Simulation summary

## Y2Fe3CoSi4 [#115]
DFT-r2SCAN results
ΔEf: -0.60 eV atom⁻¹

## Pb2CuO2BrCl [#8]
r2SCAN+rVV10 results
ΔEf: -1.15 eV atom⁻¹

## Na2PdAuIn4 [#38]
DFT-r2SCAN results
ΔEf: -0.41 eV atom⁻¹

## Cr6US8 [#148]
DFT-r2SCAN results
ΔEf: -1.04 eV atom⁻¹

## Rb4NpSe5 [I4]
r2SCAN+rVV10 results
ΔEf: -1.27 eV atom⁻¹

## HfMoAs4 [#8]
DFT-r2SCAN results
ΔEf: -0.52 eV atom⁻¹

## Ti8MoBi2 [#12]
DFT-r2SCAN results
ΔEf: -0.08 eV atom⁻¹

## Nb2MnCo3 [P63/mmc]
DFT-r2SCAN results
ΔEf: -0.08 eV atom⁻¹

## IrTeCl2 [#12]
DFT-r2SCAN results
ΔEf: -0.60 eV atom⁻¹

## Ni12GaSi3 [#123]
DFT-r2SCAN results
ΔEf: -0.40 eV atom⁻¹

## FeV2S4 [P1]
DFT-r2SCAN results
ΔEf: -1.03 eV atom⁻¹

## Ba2PtSi3 [#69]
DFT-r2SCAN results
ΔEf: -0.75 eV atom⁻¹